Calculated properties

According to transition-state theory on r2SCAN+rVV10, the reaction C4H9S* → C4H8 + SH* at a full inhibitor layer of butanethiol (bound by BuSH → C4H9S* + H*; 4.4 per nm²) on bare Pnma-NiSi(010) (b < a, c) (1.13 nm² cell) (remark: this method missed its lab check on layers' densities and losses; the slab has a lower form; with estimated vibrations) has a log10 of the rate constant of desorption of the gaseous product in s⁻¹ (250 °C) of 11.7.
According to optB88-vdW//r2SCAN+rVV10, the reaction Si(NCO)4 → Si(NCO)3* + NCO* on bare copper(111) (0.88 nm² cell) (remark: not checked against measurements) has a reaction energy (from the separated reactants to the adsorbed products) of -0.56 eV.
According to transition-state theory on HSE06-D3(BJ)//r2SCAN+rVV10, H2 adsorbed on amorphous MoO3 with 4.1 OH per nm² (a model of molybdenum's native oxide), carrying the product of O-H* + Ru(EtCp)(NC4H4) → O-Ru(EtCp)* + pyrrole (1.46 nm² cell, gas at 10 Pa) (remark: not checked against measurements; one patch of a glass that a learned potential made; the precursor's own reaction is doubtful) has a log10 of the equilibrium fractional coverage by the intact molecule, ignoring reactions (250 °C) of -7.0.
At the r2SCAN+rVV10 level, the reaction HfCl4 → HfCl3* + Cl* at a full inhibitor layer of (dimethylamino)dimethyl(3,3,3-trifluoropropyl)silane (bound by SiMe2(C2H4CF3)(NMe2) → SiC6H13NF3* + CH3*; 1.3 per nm²) on bare W(110) (1.48 nm² cell) (remark: the inhibitors move aside, over an unknown barrier) shows a reacting Hf-Cl distance at the transition state of 2.79 Å and a reacting Cl-W distance at the transition state of 2.76 Å.